Simulation summary

cubic Al₁₂Si(532) surface (No. 204)
functional: r2SCAN
E_surf: 0.9 J/m2

monoclinic Ir₇Co₂₄Sc₁₆As(110) surface (No. 12)
functional: r2SCAN
E_surf: 2.1 J/m2

kotulskite (PdTe), (213̄0) face
functional: LDA
E_surf: 0.7 J/m2

orthorhombic Ga₈Cu₃Ca₃(121) surface (No. 71)
functional: r2SCAN
E_surf: 1.0 J/m2